- CH3CHCHC adsorbed on the Ni(111) surface: r2SCAN+rVV10//rev-vdW-DF2 (remark: the same calculation in rev-vdW-DF2 missed its lab check) formation energy (against CH4(g) and H2(g)) 4.15 eV
- monoclinic ZrO2 of space group P21/c doped with La (6.25% of cation sites) and Gd (6.25% of cation sites), compensated by vacancies on 3.12% of O sites, stress-free, one quasi-random Zr28La2Gd2O62 cell: LDA mean static permittivity (at fixed strain) 20.1, lowest principal static permittivity (at fixed strain) 17.3, middle principal static permittivity (at fixed strain) 20.6, highest principal static permittivity (at fixed strain) 22.4
- reaction CH2NH2* → CH2* + NH2* on Mo/Si-terminated tetragonal MoSi2(110): r2SCAN+rVV10//rev-vdW-DF2 (remark: not checked against measurements) reaction energy (each species adsorbed separately) -0.88 eV
- the reaction Ta((CH3)3CN)(N(CH3)2)2* → Ta(N(CH3)2)2* + (CH3)3CN* on Al-terminated Al3Ta(110): harmonic transition-state theory on r2SCAN+rVV10//rev-vdW-DF2 (remark: the same calculation in rev-vdW-DF2 missed its lab check on barriers; the saddle has no imaginary mode on a rigid slab) log10 of the forward rate constant in s⁻¹ (200 °C) -2.6, log10 of the forward rate constant in s⁻¹ (300 °C) 0.0, log10 of the forward rate constant in s⁻¹ (400 °C) 1.8, log10 of the backward rate constant in s⁻¹ (300 °C, per site at unit coverages) 3.0
- a-In-Ga-O (cation ratio In:Ga = 1:2), Ga atom (neighbours O at 1.84, 1.85 and 1.87 Å; nearest metal Ga at 2.75 Å; 1.77 Å from the defect) with the most spin in its sphere at an O vacancy (charge +1; the missing O was bonded to 2 In and 2 Ga; nearest metals Ga at 1.8 Å, In at 2.1 Å, In at 2.2 Å, Ga at 2.5 Å and Ga at 3.8 Å): HSE06 on r2SCAN geometries (remark: a learned potential made the glass; this form is never the stable one in HSE06) net s spin on the atom (in its PAW sphere) 0.079 electrons, net p spin on the atom (in its PAW sphere) 0.095 electrons, net d spin on the atom (in its PAW sphere) 0.015 electrons
- substitutional C on the N site in the TiN(111)/orthorhombic Hf0.5Zr0.5O2/TiN(111) stack with 5.6 extra O atoms per nm², 1.1 Å inside the electrode from interface 1, at a site bonded to 6 Ti, 6.3×10¹³ per cm²: r2SCAN (remark: one site in one model; not checked against measurements) formation energy at the electrode's Fermi level (against graphite and N2 molecules) 1.55 eV
- reaction Ru(CH2CHCH2)2(cod)* → Ru(CH2CHCH2)(cod)* + CH2CHCH2* on Ru(0001), cod: 1,5-cyclooctadiene: optB88-vdW//rev-vdW-DF2 (remark: the same calculation in rev-vdW-DF2 missed its lab check; it probably has a faster way to split; only an estimate, as no saddle converged) activation barrier from the adsorbed reactant 0.44 eV, energy of the transition state relative to the gas-phase reactant -1.02 eV
- aqueous reaction H3PO4 + [B(OH)3(OSiH3)]⁻ → [P(O)(OH)2(OB(OH)3)]⁻ + SiH3(OH), undissociated molecules at 1 mol/L in pure water, no explicit solvent: PBE0-D3(BJ)/SMD//B3LYP-D4 (remark: checked against only a few measurements) Gibbs energy of reaction at 25 °C -45.6 kJ/mol
- the reaction Ti(N(CH3)2)Cp(NH)* → Ti(N(CH3)2)CpN* + H* on N/Ti-terminated TiN(100): rev-vdW-DF2 (remark: this method puts whole depositions too far uphill) reaction energy (each species adsorbed separately) 0.98 eV
- isolated system of one neutral germanium atom and one neutral platinum atom, lowest electronic state found, spin-unrestricted: scalar-relativistic r2SCAN net number of unpaired spins (1.4 Å apart) 0.00, net number of unpaired spins (1.5 Å apart) 0.00, net number of unpaired spins (1.6 Å apart) 0.00, net number of unpaired spins (1.8 Å apart) 0.00, net number of unpaired spins (2 Å apart) 0.00
- nitrided SiO2 on Si(001), O atom (bonded to 2 Si at 1.61 to 1.64 Å with an angle of 149°; 2.0 Å from the defect's centre; 0.3 Å into the amorphous SiO2 from the interface) at a regular Si-Si bond with added 2 H (charge 0; 1.3 Å into the Si from the interface) in a stack: r2SCAN ΔSCF on HSE06 geometries (remark: atoms' shifts narrowly missed their lab check; one small model of the interface) core-level O 1s binding-energy shift (relative to the mean line inside the amorphous SiO2 without the defect) -0.62 eV
- gas-phase reaction MoO2Br2 + Si(OH)(NH2)3 → MoO2(OSi(NH2)3)Br + HBr, second reactant: a molecular model of a silanol on nitride; surface modeled: silicon nitride: ωB97X-D3(BJ) (remark: the new group bends back onto the metal, which a surface may not allow) reaction entropy at 298 K and 1 bar -41.6 J/(mol K), zero-point contribution to the reaction enthalpy -8.1 kJ/mol
- interstitial H in amorphous In-Zn-O with an In/Zn atomic ratio of 2/1, charge -1, with H bonded to In at 1.84 Å, In at 1.96 Å, and 2.72 Å from the nearest O: r2SCAN (remark: a learned potential made the glass; this method's wavenumbers just missed their lab check) highest harmonic wavenumber of H 1544 cm-1, Bader charge of H -0.44 e
- a-InGaZnO4 at a low density of 4.75 g/cm³, In atom (bonded to 6 O; 2.71 Å from the defect) at an O vacancy holding two H (charge +2; as one H on metal and a hydroxyl; the missing O was bonded to 1 In, 1 Ga and 1 Zn; nearest metals Ga at 1.8 Å, In at 2.1 Å, Zn at 2.6 Å, Ga at 3.1 Å and Zn at 3.8 Å): r2SCAN (remark: not checked against measurements; a learned potential made the glass; without the cell's charged background, about 0.2 eV higher per unit of positive charge; with the core hole its sign may differ) initial-state In 1s binding-energy shift (relative to its element's mean in the defect-free film) 0.00 eV, initial-state In 1s binding-energy shift (relative to the same atom without the defect) 0.20 eV
- initially bare NiSi(010), in the setting Pnma, whose b is the shortest axis, after adsorbing 7.1 I per nm², 1.13 nm² cell: RPBE//r2SCAN+rVV10 (remark: a rebuilt layer, which a real surface needn't reach; the starting surface has a lower form) work function 4.98 eV, change in work function from the unmodified surface 0.43 eV
- reaction Mo((CH3)3CN)* + O* → Mo(CH3C(CH2)(CH3)N)* + OH* on Mo(110): harmonic transition-state theory on optB88-vdW//rev-vdW-DF2 (remark: the same calculation in rev-vdW-DF2 missed its lab check on barriers; the barrier may be far too high, as the path may not begin at the reactant's lowest pose) log10 of the backward rate constant in s⁻¹ (300 °C, per site at unit coverages) 5.3
- Si(110) covered with hydrogen except at the reacting site, band of the Si-H stretch of SiH3 bonded to Si (one mode per cell) at the reacting site after the step SiH3Cl(g) → SiH3* + Cl* (at two bonded surface atoms (bare Si and bare Si)), 1.3 nm² cell: r2SCAN+rVV10 (remark: the product may have lower forms) mean length of the stretching bonds 1.480 Å, Cartesian force constant between the bond's two atoms (along the bond) 17.1 eV/Å²
- 5-layer stack of WS2 in AbA BcB CaC BcB CaC stacking, sites lettered from the bottom, anions in capitals: r2SCAN+rVV10 (remark: not checked against measurements) interlayer binding energy (per interface) 22.31 meV/Å²
- ClF3 adsorbed on Si0.5Ge0.5(100)-(2×1), with one H on each dimer atom, coverage 0.82 per nm², intact: HSE06-D3//r2SCAN+rVV10 (remark: not checked against measurements; one random arrangement of the alloy; at best metastable, as a reacted form is lower in r2SCAN+rVV10) adsorption energy (negative if bound) -0.25 eV
- amorphous MoO3 with 4.1 OH per nm² (a model of molybdenum's native oxide), HfCl4 adsorbed on a full inhibitor layer of butylphosphonic acid (bound by BuPO3H2 + OH* → PC4H10O3* + H2O; 3.4 per nm²), 1.46 nm² cell: optB88-vdW//r2SCAN+rVV10 (remark: not checked against measurements; a structure isn't fully relaxed; includes a rearrangement of the surface; one patch of a glass that a learned potential made) molecular adsorption energy (negative if bound) -1.36 eV
- wurtzite Al0.75Sc0.25N alloyed with Y at 16.7% of the cation sites, (0001) film at 0% biaxial strain, one quasi-random Al28Sc12Y8N48 cell: LDA (remark: the same calculation in r2SCAN+rVV10 missed its lab check) optical permittivity perpendicular to c 5.69, optical permittivity along c 5.92
- 4H-SiC, boron atom occupying a silicon lattice site paired with a missing silicon atom, on the hexagonal site of Si and the hexagonal site of Si, net spin 3 μB at charge -2 and 2 μB at charge -3, in a metastable form at charge -3: HSE06 + one-dimensional multiphonon theory (remark: the spin is unsure; the pair isn't bound at some charges; from an extrapolated curve; such values missed their lab check badly, and real capture can be far faster) direct multiphonon capture cross-section at 300 K (electron capture at charge -2) 1.6e-19 cm², direct multiphonon capture cross-section at 150 K (electron capture at charge -2) 1.5e-20 cm², direct multiphonon capture cross-section at 450 K (electron capture at charge -2) 4.8e-19 cm², direct multiphonon capture coefficient at 300 K (electron capture at charge -2) 3.2e-12 cm³/s, activation energy of the capture cross-section near 300 K (electron capture at charge -2) 0.08 eV
- LiSn (space group P2/m, #10), r2SCAN structure, axes b < a < c: PBEsol mean Fermi velocity 11.7 ×10⁵ m/s
- cubic SiC (3C, F-43m) with 3.12% of the carbon atoms replaced by arsenic (1.5×10²¹ cm⁻³), periodic array of neutral dopants, at the undoped r2SCAN lattice, no spin-orbit coupling: LAK on r2SCAN geometries (remark: not checked against measurements) band velocity relative to the undoped band's (corrected for the array's band folding, at the Fermi surface) 1.02, spectral weight kept by the unfolded band (at the Fermi surface) 82 %, share of the band on As (at the Fermi surface) 3.2 %, share of the band on the replaced atom before doping (at the Fermi surface) 0.8 %
- gaseous GeO(OH)2, name: dihydroxooxogermanium: ωB97M-V//ωB97X-D3(BJ) O 2p share of the orbital emptied by vertical ionization 94 %, Ge 4p share of the orbital emptied by vertical ionization 4 %, root-mean-square radius of the orbital emptied by vertical ionization 1.2 Å
- β-Si3N4, magnesium at an interstitial site, charge +2, no free-carrier scattering, 1e20 defects/cm³: HSE06 (partly with r2SCAN force constants) + T-matrix and Boltzmann transport (remark: the same calculation in r2SCAN missed its lab check on dopants that give free carriers; the defect's scattering is probably a little low; this method makes the pure crystal's conductivity far too high; rough, as an atom is too loosely held to be harmonic) mean phonon-defect scattering rate (2 THz) 0.60 ns⁻¹, mean phonon-defect scattering rate (3 THz) 65 ns⁻¹, mean phonon-defect scattering rate (4 THz) 6.6 ns⁻¹, mean phonon-defect scattering rate (6 THz) 35 ns⁻¹, mean phonon-defect scattering rate (8 THz) 68 ns⁻¹, mean phonon-defect scattering rate (12 THz) 36 ns⁻¹
- dissociative electron capture by Ni(OAc)2 in the gas phase giving Ni(OAc) + OAc⁻: r2SCAN-D4//ωB97X-D3(BJ) (remark: not checked against measurements; a ground state's spin is unsure) thermochemical threshold energy at 0 K 1.31 eV
- gaseous SiCl(NH2)3, name: triaminochlorosilane: ωB97X-D3(BJ) Hirshfeld charge on the Si atom 0.44 e, Hirshfeld charge on the Cl atom -0.17 e, Hirshfeld charge on each amido ligand -0.08 e
- wurtzite BeO (space group P6_3mc, #186), hydrogen at an interstitial site paired with hydrogen at an interstitial site, in its lowest form at each charge: DD-r2SCAN (remark: not checked against measurements) relaxation volume (charge 0) 6.6 Å³, slope of the formation energy with tensile biaxial strain in the (001) plane (charge 0) -159 meV/%, slope of the formation energy with tensile strain under uniaxial stress along [100] (charge 0) -60 meV/%
- β-Ga2O3 (space group C2/m, #12), Sn_i diffusion, path: the lowest for long-range travel along one line, charge +2: r2SCAN (remark: a rival form or path lies close; not checked against measurements) migration volume (positive if pressure raises the barrier) 1.8 Å³, slope of the migration barrier with tensile biaxial strain in the (001) plane 99 meV/%, slope of the migration barrier with tensile strain under uniaxial stress along [100] -51 meV/%
- a free-standing (100) film of 6 cation layers cut from brookite (Pbca) TiO2, indexed on a 9.2 × 5.4 × 5.1 Å cell, with 3 H2O taken up on each face per 28 Å² cell: PBEsol on r2SCAN+rVV10 geometries (remark: not checked against measurements; these methods wrongly put other TiO2 phases below rutile) energy relative to the bulk rutile (P42/mnm) phase and free H2O at 0 K -238.0 meV per cation, energy of the crystal that it was cut from relative to the bulk rutile (P42/mnm) phase -41.9 meV per cation
- loss of H⁺ from the neutral complex [MoO2(C6H5O2)(OH)(H2O)] to give [MoO2(C6H4O2)(OH)(H2O)]⁻ in water, ligand, in any protonation state: catecholate: ωB97M-V/SMD//B3LYP-D4 with no outer waters and a literature proton hydration energy (remark: this method missed its lab check; the method's mean absolute error on like measurements is 4.1 log units) pKa at 25 °C -1.8, standard Gibbs energy of reaction at 25 °C -10.0 kJ/mol